formula & case & method & remark & result \\
\hline
aluminium nitride & potassium on the aluminum site, charge +1, spin 3/2, about C3v symmetry, nucleus: N with 4 Al at 1.90 to 1.97 Å and 1 K at 2.92 Å, 3.19 Å from the atom with the most spin & r2SCAN on HSE06 geometries & a state with opposed spins is lower; the ground state is unsure & ¹⁴N nuclear quadrupole coupling constant 0.22 MHz; site spin magnetisation (Voronoi-cell integration) 0.023 electrons \\
gallium mononitride & defect pair of aluminum on the gallium site and fluorine on the nitrogen site, charge +1, spin 1/2, about Cs symmetry, nucleus: N with 4 Ga at 1.94 to 1.95 Å, 1.94 Å from the atom with the most spin, mean of 2 alike & PBEsol on HSE06 geometries & this charge is never the stable one; the sign means little, as η is near 1 & ¹⁴N nuclear quadrupole coupling constant 0.26 MHz \\